Cs2 F6 Li1 Rh1 (space group Fm3̄m, #225) (on the lattice of Rb2LiRhF6) was studied in r²SCANh, where its calculated electronic band gap equals 3.77 eV.

As2 Mn3 O8 (space group P1̄, #2) was studied in HSE06 (remark: not the ground state), where its calculated electronic band gap equals 2.71 eV.

MgZn2Cl6 (space group C2/m) was studied in HSE06, where its calculated electronic band gap equals 5.94 eV.

Within PBE0, Cu2ZnGeTe4 (space group Ama2) (remark: doubtful) is found to have a calculated electronic band gap of 0.97 eV.

La2 Lu1 O9 Y3 (space group P3m1, #156) (+1.6% biaxial strain in the (10-10) plane, other dimensions held) was studied in optPBE-vdW, where its calculated electronic band gap equals 4.08 eV.

Within PBEsol, La1 Ni1 Sb1 (space group P6₃/mmc, #194) (+3.6% biaxial strain in the (10-10) plane, other dimensions held) is found to have a calculated electronic band gap of 0.00 eV.

Within SOGGA, Ag1 Ca4 N2 Ti1 (space group Amm2, #38) (on the lattice of Ca4AgSnN2) is found to have a calculated electronic band gap of 0.00 eV.

Within revTPSS, Mg1 Pb5 Se3 Te3 (space group P3m1, #156) (-4.5% biaxial strain in the (11-20) plane) (remark: doubtful: the gap is so narrow that the bands may be crossed or inverted) is found to have a calculated electronic band gap of 0.10 eV.

In2 P1 Sb1 (space group P4̄m2, #115) (at 6 GPa) was studied in PBEsol, where its calculated electronic band gap equals 0.00 eV.

Within TPSS, Br1 K1 O3 (space group P2₁/m, #11) (on the lattice of KO3Cl) is found to have a calculated electronic band gap of 4.34 eV.

In1 Nb1 Ru1 Sc1 (space group P4mm, #99) was studied in HSE06, where its calculated electronic band gap equals 0.00 eV.

Within BEEF-vdW, Tl3WO3F3 (space group R3) (at 8 GPa) is found to have a calculated electronic band gap of 2.81 eV.